Simulation summary

quartz (SiO2) in P3_221, He(i) migration, path: the lowest for long-range travel along one line, charge 0 | DFT (PBEsol) (remark: an unconfirmed saddle; not checked against measurements) | E_mig: 0.21 eV | pressure derivative of the migration barrier, dE_m/dP: 0.8 Å3 | slope of migration energy vs. tensile biaxial strain in the (001) plane: -13 meV/% | min. dE_m/dε over orientations (uniaxial stress ∥ [100], tensile ε > 0): -27 meV/% | maximum strain derivative of the migration barrier over orientations, uniaxial stress along [100] (tensile strain positive): 7 meV/%
substrate-free Hf0.5Zr0.5O2 film with a thickness of 8 cation layers, cut parallel to the (101) plane of the polar Pca21 crystal, polar axis: c, ordering: alternate Hf and Zr planes, adsorbate loading per face: 1 H2O per 37 Å² | r2SCAN on r2SCAN+rVV10 geometries (remark: the same calculation in r2SCAN+rVV10 missed its lab check; includes the effect of the field from its faces' net charge; it may have no barrier to the lower form; only metastable) | reaction energy per H2O taken up by the bare film (negative if exothermic): -2.337 eV